4H-CSi, Sc_{Si}–C_{Si} center, lowest formation energy configuration for each q / DD-r2SCAN (remark: its two charges lie on unlike sites or axes; not checked against measurements) / trap level E_t − E_v (0/−): 1.40 eV / ∂(ε(0/-1) − E_VBM)/∂P: -28 meV/GPa / pressure coefficient of the (0/-1) transition level relative to the conduction band, as depth below the CBM: 31 meV/GPa
ordered In0.25Al0.75As [No. 215], Sn_{As}, chemically ordered alloy / HSE06 hybrid DFT (remark: not checked against measurements) / trap level E_t − E_v (+/0): 0.27 eV / trap depth E_c − E_t (+/0): 1.88 eV / trap level E_t − E_v (0/−): 0.71 eV / trap depth E_c − E_t (0/−): 1.44 eV
zinc-blende SZn, Sb_{Zn} / DD-RSH-CAM / trap level E_t − E_v (0/−): 3.37 eV / trap depth E_c − E_t (0/−): 0.73 eV
ordered Hf0.5Zr0.5O2 [No. 7], S_{O}, on the O sublattice with 2 Hf and 1 Zr neighbours, average bond length 2.11 Å, total magnetization 0 μB for q = +4 and 1 μB for q = +3, in a metastable structure at q = +4 / HSE06 hybrid DFT (remark: it has rearranged away from the named sites; one charge is never the lowest (negative U)) / trap level E_t − E_v (4+/3+): 1.91 eV / trap depth E_c − E_t (4+/3+): 3.71 eV
ordered Ga0.75Al0.25P [No. 215], Co_{Al}, chemically ordered alloy / HSE06 hybrid DFT (remark: less sure for a partly filled d or f shell; this method missed its lab check) / trap level E_t − E_v (0/−): 0.30 eV / trap depth E_c − E_t (0/−): 1.99 eV
m-HfO2, V_{O}–Ba_{Hf} center, O sublattice position coordinated by 3 Hf atoms, mean separation 2.08 Å, total spin magnetization 0 μB (charge state -2), 1 μB (charge state -3) / r2SCAN meta-GGA (remark: one charge would lose its carrier to a band; this method missed its lab check) / trap level E_t − E_v (2−/3−): 4.74 eV / trap depth E_c − E_t (2−/3−): -0.16 eV
monoclinic Ga2O3, K_{Ga}, Ga sublattice position coordinated by 6 O atoms, mean separation 2.00 Å, total spin magnetization 1 μB (charge state -1), 0 μB (charge state -2) / HISS (remark: one charge is never the lowest (negative U); this method missed its lab check) / trap level E_t − E_v (−/2−): 2.21 eV / trap depth E_c − E_t (−/2−): 3.18 eV
additional titanium atom in the amorphous SiO2 matrix, ground-state site in each structural model, averaged over models / r2SCAN+rVV10 on r2SCAN geometries (remark: not checked against measurements; a learned potential made the glass) / trap level E_t − E_v (3+/2+): 1.14 eV / trap level E_t − E_v (2+/+): 2.31 eV / trap level E_t − E_v (+/0): 3.94 eV
GaInO4Zn [No. 10], Sn_{In}–Li_{Zn} center, ordered cation arrangement, at the In site with 6 O nearest neighbours, mean distance 2.19 Å, net magnetization 2 μB in charge state +2 and 1 μB in charge state +1 / DD-r2SCAN (remark: the pair isn't bound at some charges) / trap level E_t − E_v (2+/+): 0.58 eV / trap depth E_c − E_t (2+/+): 3.50 eV
O4SnZn2 [No. 91], Sr_{Sn} / DD-RSH-CAM (remark: the host's gap may be too wide) / trap level E_t − E_v (0/−): 2.45 eV / trap depth E_c − E_t (0/−): 2.32 eV
α-quartz O2Si, K_{i}–Mg_{Si} center, lowest formation energy configuration for each q / r2SCAN meta-GGA (remark: not checked against measurements) / trap level E_t − E_v (0/−): 1.58 eV
wurtzite OZn [No. 186], Sb_{Zn}, total magnetic moment 0 μB for q = +3 and 1 μB for q = +2, metastable configuration at q = +2 / DD-r2SCAN (remark: one charge is never the lowest (negative U)) / trap level E_t − E_v (3+/2+): 2.31 eV / trap depth E_c − E_t (3+/2+): 1.04 eV